crystal	space group	system	theory	density of electronic states g(E) within roughly 0.2 eV on either side of the Fermi level [states/eV per atom]	largest local spin magnetic moment μ_spin [Bohr magnetons]
CrAl12(001)	No. 204	7.5 Å thick	DFT-LDA	0.468	0.917